First-principles data

[optB88-vdW//rev-vdW-DF2] WBr* decomposition into W* and Br* on the Si-terminated (112) surface of the tetragonal polymorph of WSi2 precovered with 14.5 Si atoms per nm², A = 1.24 nm² (remark: this method puts whole depositions too far uphill; the surface itself rearranges; the layer rearranges into a lower form than its reference; an adsorbed state may be short-lived; the search may have missed a lower arrangement of the layer): ΔEr (each adsorbed species calculated separately) = 0.19 eV
[optB88-vdW//rev-vdW-DF2] the reaction Al(CH3CH(CH2)CH3)2(MeCp)* → Al(CH3CH(CH2)CH3)(MeCp)* + CH3CH(CH2)CH3* on Al-terminated D023-ZrAl3(110) (remark: this method puts whole depositions too far uphill): ΔEr (each adsorbed species calculated separately) = -0.52 eV
[rev-vdW-DF2//r2SCAN+rVV10] LaF3 (0001) surface, ligand transfer F* + AlCl(CH3)2 → CH3* + AlFCl(CH3), which hands CH3 to a top La atom (originally bonded to 9 F; already with 2 CH3 in place of as many F), cell area 1.33 nm² (remark: not checked against measurements; the ligand ends on another atom): energy change of reaction, separated reactants to products after desorption = 1.00 eV, energy to desorb the gaseous product = 1.73 eV
[r2SCAN on r2SCAN+rVV10 geometries] amorphous SiCN:H with a hydrogen content of 21 at.% (simulation cell Si46N32C26H28), reaction Si-H + H2 → Si-H + H2 of one molecule with one Si-H bond, for a representative 1.49 Å bond between the Si under attack (bound to 1 H, 2 N, 1 C) and the leaving-group H (bound to 1 Si) (remark: the same calculation in r2SCAN+rVV10 missed its lab check on reaction energies; the glass is a bond-switching model; this glass's gap and easiest reactions may be those of defects; an exchange, so it measures only a rearrangement of the glass): E(reacted glass) + E(gas-phase by-product) − E(pristine glass) − E(gas-phase reactant) = 0.00 eV